According to DFT-r2SCAN, a Ga atom (bonded to 5 O at 1.86 to 2.11 Å) in InGaZnO$_4$ in the amorphous state (defect-free, quenched sample 1) (remark: such values missed their lab check; a learned potential made the glass) has a quadrupole coupling C_Q of ⁷¹Ga of -26.6 MHz and a field-gradient asymmetry η of 0.21.